First-principles data

## MnSe2 [P63/mmc], on the lattice of VSe2
SCAN results
magnetic moment: 1.0 μB per atom
experimental value: MnSe2 (P-3m1): saturation moment per atom 1.3 μB (monolayer, film, approximate, MBE-grown on GaSe-seeded GaAs)

## Mn$_3$N [P6$_3$22]
optB88-vdW results
remark: not the ground state
magnetic moment: 0.6 μB per atom

## rhombohedral BiFeO3 [R3c], -1% biaxial strain in the (10-10) plane
HSE06 hybrid DFT results
magnetic moment: 0.0 μB per atom
experimental value: BiFeO3 (perovskite): saturation moment per atom 0.01 μB (in a saturating field, 5 K, weak ferromagnetism of canted antiferromagnet, epitaxial film, SQUID magnetometry)

## RuFeRb$_2$O$_6$ [R3m]
GGA-PBEsol results
magnetic moment: 0.1 μB per atom